Relaxed structures from a DFT study of the reaction Ti(CH3)Cl3* + H* → Ti(CH3)Cl2* + HCl* on Si-terminated C54-TiSi2(111) precovered with 17.6 H per nm²

They can include metastable forms and reference structures, such as a clean host or a free molecule. Learned potentials proposed many of the starting structures, and made any amorphous part.

A slab (H24Si48Ti24), relaxed in rev-vdW-DF2 with the first 30 atoms held:
96
Lattice="11.8869 0 0 -3.2621 11.4608 0 0 0 25" pbc="T T F"
Si 0.07 2.651 6
Si 6.014 2.651 6
Si 2.945 6.471 6
Si 8.889 6.471 6
Si -0.123 10.292 6
Si 5.82 10.292 6
Si 3.042 1.896 6.934
Si 8.986 1.896 6.934
Si -0.026 5.716 6.934
Si 5.917 5.716 6.934
Si 2.849 9.536 6.934
Si 8.792 9.536 6.934
Ti 5.072 0.384 7.256
Ti 11.016 0.384 7.256
Ti 2.004 4.204 7.256
Ti 7.947 4.204 7.256
Ti -1.065 8.024 7.256
Ti 4.879 8.024 7.256
Ti -0.968 3.448 8.19
Ti 4.975 3.448 8.19
Ti 1.907 7.269 8.19
Ti 7.85 7.269 8.19
Ti -1.162 11.089 8.19
Ti 4.782 11.089 8.19
Si 1.062 1.936 8.512
Si 7.005 1.936 8.512
Si 3.937 5.757 8.512
Si 9.88 5.757 8.512
Si 0.868 9.577 8.512
Si 6.812 9.577 8.512
Si 4.025 1.218 9.424
Si 9.963 1.173 9.411
Si 0.918 5.03 9.389
Si 6.857 5.012 9.434
Si 3.837 8.829 9.403
Si -2.063 8.868 9.447
Si 8.812 3.447 9.67
Si 2.901 3.464 9.691
Si -0.123 7.274 9.709
Si 5.772 7.258 9.729
Si 2.7 11.085 9.676
Si 8.69 11.088 9.786
Si 8.788 6.483 10.506
Si -0.03 2.668 10.605
Si 5.819 2.669 10.741
Si 2.803 6.513 10.674
Si -0.223 10.3 10.716
Si 5.728 10.292 10.729
Ti 7.91 1.137 10.923
Ti -1.082 4.98 10.95
Ti 1.898 8.849 10.991
Ti 2.036 1.201 11.056
Ti 4.843 5.016 11.093
Ti 7.828 8.774 11.074
Ti 1.713 4.213 11.83
Ti 4.928 0.393 11.861
Si 9.8 2.694 11.922
Ti -1.173 8.063 11.88
Ti 10.902 0.427 12.001
Ti 7.83 4.13 11.966
Ti 4.746 7.915 12.019
Si 0.775 6.558 12.227
Si 6.862 6.578 12.188
Si 3.732 10.362 12.171
Si 3.81 2.828 12.314
H 9.126 1.055 12.366
H 0.094 4.858 12.421
H 6.236 4.931 12.392
H 3.28 1.08 12.467
H 9.227 9.062 12.486
Si -1.962 10.647 12.553
H 4.786 5.052 12.949
Si 9.176 6.233 12.881
H 2.082 8.81 12.897
Si 6.6 9.568 12.976
Si 0.599 9.381 13.062
Si 7.036 1.699 13.19
Si 1.069 1.995 13.234
H 9.097 3.346 13.228
Si 3.32 5.614 13.266
H 5.845 6.953 13.347
H 8.541 11.024 13.302
H 11.321 1.747 13.364
H 3.542 7.184 13.39
H 5.581 1.198 13.53
H 6.84 3.266 13.459
H 0.952 3.557 13.496
H 0.974 10.828 13.57
H 6.502 11.011 13.592
H 5.438 8.824 13.728
H 3.854 10.456 13.685
H 4.053 2.813 13.803
H -1.452 10.7 13.97
H 7.696 1.31 14.481
H 1.483 1.59 14.618
H 3.534 5.295 14.726
